First-principles data

| compound | system | theory | remark | log10 of the forward rate constant in s⁻¹ (200 °C) | log10 of the forward rate constant in s⁻¹ (300 °C) | log10 of the forward rate constant in s⁻¹ (400 °C) | log10 of the backward rate constant in s⁻¹ (300 °C, per site at unit coverages) |
|---|---|---|---|---|---|---|---|
| reaction Al(N(CH3)2)* → Al* + N(CH3)2* on Al/Ni-terminated NiAl(110) precovered with 6.4 O per nm² | 0.94 nm² cell | harmonic transition-state theory on optB88-vdW//rev-vdW-DF2 | the same calculation in rev-vdW-DF2 missed its lab check on clean surfaces' barriers; the surface itself rearranges; the search may have missed a lower arrangement of the layer | -2.4 | 0.1 | 1.9 | 7.3 |